MACE-MPA-0 (machine-learned potential) run on Nb8Au(110) surface [I4/mmm, no. 139], d_slab = 6.8 Å finished: surface energy = 2.32 J/m2
hybrid DFT (HSE06) run on GaP(001) surface [P4_2/mnm, no. 136], d_slab = 3.8 Å finished: surface energy = 0.64 J/m2; vs experimental value: GaP (F-43m): surface energy = 2 J/m² (single crystal, (111) face, indentation bend fracture)
DFT (r2SCAN) run on La3Y2(10-11) surface [R-3m, no. 166], d_slab = 9.3 Å finished: surface energy = 0.96 J/m2
DFT-PBEsol run on NaIBr2(11-20) surface [P6_3/mmc, no. 194], d_slab = 4.6 Å finished: surface energy = 0.07 J/m2
DFT-PBEsol run on Ta2Ru3 [I4/mmm], (110) surface, 4.5 Å film finished: surface energy = 2.41 J/m2
HISS run on Ca6O5F(010) surface [C2/m, no. 12], d_slab = 15.2 Å (remark: doubtful: it includes the strain energy of another functional's geometry) finished: surface energy = 0.84 J/m2
PET-OMat-S (machine-learned potential) run on Fe5Al6 [Immm], (001) surface, 5.9 Å film finished: surface energy = 1.81 J/m2
DFT (r2SCAN) run on BaPd2Au(10-10) surface [R-3m, no. 166], d_slab = 6.7 Å finished: surface energy = 1.06 J/m2